Computed values

CuGa2VN4 (P-3m1)
functional: DFT (r2SCAN)
net magnetization: 0.01 Bohr magnetons per atom

TaBF8 (P212121, no. 19)
functional: r2SCAN+rVV10
formation energy from the elements: -3.30 eV atom⁻¹